Within r2SCAN ΔSCF on r2SCAN+rVV10 geometries, a surface Rh atom (bonded to H and 9 Rh, and to C of the adsorbate; 0.2 Å above the adsorbate-free surface's top heavy atom) beside the adsorbed product of the step OMe* → H2C=O* + H* (earlier: OMe is adsorbed alone) on bare Rh(111) slab (coverage 1.01 per nm²) (remark: the product may have lower forms) is found to have a Rh 3d5/2 BE (vs. EF, one-point calibration to experiment) of 307.08 eV, a Rh 3d5/2 core-level shift with respect to the substrate line of -0.14 eV, an initial-state contribution to the Rh 3d5/2 core-level shift relative to the substrate peak of -0.45 eV and a final-state (screening) contribution to the Rh 3d5/2 binding energy shift from the substrate line of 0.31 eV.